{"compound": "In₅AlAs₆", "space_group": "P3m1, #156", "system": "-2.25% uniaxial strain parallel to [1-100]", "method": "r2SCAN", "average volume per atom [Å³/atom]": 27.2}
{"compound": "Mg4ZnGa", "space_group": "P4/mmm", "method": "r2SCAN", "a [Å]": 3.245, "lattice parameter c [Å]": 11.16, "D_calc [g/cc]": 3.281, "average nearest-neighbor distance ⟨d_NN⟩ [Å]": 2.857}
{"compound": "Mg2Zn3S4Te", "space_group": "R3m", "method": "HSE06", "heat of formation [eV/atom]": -1.03}
{"compound": "Zn₃S₂Te", "space_group": "I-4m2, #119", "system": "+1.2% equibiaxial strain in (001)", "method": "r2SCAN", "E_strain [meV per atom]": 1.566, "mean biaxial stress (tension positive) [GPa]": 1.003}
{"compound": "Hf₂Ti₂BiSb", "space_group": "I4mm, #107", "method": "optB88-vdW", "average volume per atom [Å³/atom]": 21.3}
{"compound": "RuPt3", "space_group": "Cmmm", "method": "vdW-DF2", "mean density of states in a window of roughly ±0.2 eV centred on E_F [states/eV per atom]": 1.877, "average v_F [10⁵ m/s]": 2.673}
{"compound": "InAl₃PSb₃", "space_group": "R3m, #160", "method": "PET-OMat-S (machine-learned potential)", "Debye temperature Θ_D from the average sound velocity [K]": 275.8}
{"compound": "TlNbO₄", "space_group": "P2/c, #13", "method": "HSE06", "D_calc [g/cc]": 7.875, "average nearest-neighbor distance ⟨d_NN⟩ [Å]": 1.954, "a [Å]": 4.968, "lattice parameter b [Å]": 5.901, "lattice parameter c [Å]": 5.199, "lattice parameter β (conventional cell) [deg]": 91.86}
{"compound": "Ti₂MoSi₆", "space_group": "C222, #21", "method": "PBEsol", "average volume per atom [Å³/atom]": 13.6}
{"compound": "Pt₅In", "space_group": "P-62m, #189", "method": "optB86b-vdW", "mean density of states in a window of roughly ±0.2 eV centred on E_F [states/eV per atom]": 1.112}
{"compound": "InGaS₂Se", "space_group": "Cmc2₁, #36", "system": "-0.75% uniaxial strain parallel to [010]", "method": "r²SCAN+D3(BJ)", "a [Å]": 3.851, "lattice parameter b [Å]": 19.39, "lattice parameter c [Å]": 6.215, "D_calc [g/cc]": 4.691, "average nearest-neighbor distance ⟨d_NN⟩ [Å]": 2.352, "d_min(S–first shell) [Å]": 2.230}
{"compound": "Ba₂Ag₂SeTeH₂", "space_group": "P4mm, #99", "system": "constrained to the Ba₂Ag₂SeTeF₂ lattice", "method": "HISS+SOC", "calculated E_g^dir [eV]": 2.400}
{"compound": "VNiIrPt", "space_group": "Pmmm, #47", "method": "r2SCAN", "magnetic moment per atom [Bohr magnetons per atom]": 0.33}
{"compound": "Nb₂In", "space_group": "I4/mmm, #139", "method": "PBEsol", "incompressibility [GPa]": 145}
{"compound": "Ga₃NPSb", "space_group": "P3m1, #156", "method": "MGGAC", "calculated VBM–CBM gap [eV]": 0.00}
{"compound": "TiNi4Al5", "space_group": "P4/mmm", "method": "PBEsol", "average volume per atom [Å³/atom]": 12.5}
{"compound": "V₂Ta₃", "space_group": "R-3m, #166", "system": "constrained to the V₂Mo₃ lattice", "method": "r²SCAN+D3(BJ)-ATM", "mean density of states in a window of roughly ±0.2 eV centred on E_F [states/eV per atom]": 1.215}
{"compound": "LuWN3", "space_group": "Pm", "method": "EV93", "harmonic mean of the directional hole effective masses [mₑ]": 0.421}
{"compound": "Sr2SnSiO6", "space_group": "P21", "method": "r2SCAN", "heat of formation [eV/atom]": -2.73}
{"compound": "Mg₂CdO₃", "space_group": "P4/nmm, #129", "method": "PBEsol", "heat of formation [eV/atom]": -2.16}
{"compound": "Hf₂SnSb₃", "space_group": "P-4m2, #115", "method": "HSE06", "average volume per atom [Å³/atom]": 23.6}
{"compound": "Ca2LaNbO6", "space_group": "R3", "system": "+1% biaxial strain in the (0001) plane", "method": "r2SCAN", "a [Å]": 5.829, "lattice parameter c [Å]": 14.81, "D_calc [g/cc]": 4.663, "average nearest-neighbor distance ⟨d_NN⟩ [Å]": 2.107, "d_min(Nb–first shell) [Å]": 1.954, "distance from Nb to its farthest first-shell neighbor [Å]": 2.090}
{"compound": "BaCaMg", "space_group": "I4mm", "system": "+2% biaxial strain in the (110) plane, other dimensions held", "method": "HSE06", "calculated VBM–CBM gap [eV]": 0.00}
{"compound": "HfZrH₄", "space_group": "P4/mmm, #123", "method": "LAK", "mean density of states in a window of roughly ±0.4 eV centred on E_F [states/eV per atom]": 0.197}